Computed values

* the gas-phase reaction Hf(N(CH3)2)3Cp + HOSiH2OSiH2OH → Hf(OSiH2OSiH2OH)(N(CH3)2)3 + CpH, second reactant: a molecular model of a pair of neighbouring silanols; surface modeled: silica: ωB97X-D3(BJ) Hf-C distance (reacting bond in the first reactant) 2.51 Å, Hf-C Mayer bond order (reacting bond in the first reactant) 1.60, Hirshfeld charge on the Hf in the first reactant 0.63 e, H-O distance (reacting bond in the second reactant) 0.97 Å, H-O Mayer bond order (reacting bond in the second reactant) 0.93
* gas-phase dissociation MoMeCl2 → MoCl2 + CH3: r²SCAN-D4//ωB97X-D3(BJ) (remark: not checked against measurements) bond dissociation energy at 0 K 2.38 eV
* Gd–Ce co-doped polar o-phase ZrO$_2$ (Pca2_1) with Gd on 6.25% and Ce on 3.12% of cation sites, compensated by vacancies on 1.56% of O sites, stress-free, one quasi-random Zr29Gd2CeO63 cell, uniform polarization reversal through the tetragonal structure: r²SCAN+rVV10 (remark: 4f levels left out) volume per cation site (at the transition state) 34.58 Å³, calculated band gap (at the transition state) 2.38 eV
* baddeleyite-type HfO$_2$, F$_{O}$, charge 0, spin 1/2, on the O site with 3 Hf at a mean 2.08 Å, about C1 symmetry: DD-PBE0 on HSE06 geometries net spin on all the F atoms 0.01 electrons, net spin on all the Hf atoms 0.64 electrons, net spin on all the O atoms 0.35 electrons